{"compound": "α-cristobalite SiO2(101) with 4.9 single silanols per nm²", "system": "etch step (*O)3SiF + H2O(g) → (*O)2SiF(OH) + *OH (H2O breaking the Si-O back bond), 1.63 nm² cell", "method": "ωB97M-V//r²SCAN+rVV10 with a CCSD(T) cluster correction", "remark": "not checked against measurements", "adsorption energy before reaction (negative if bound) [eV]": -0.63, "reaction energy (from the separated reactants to the product) [eV]": 0.52}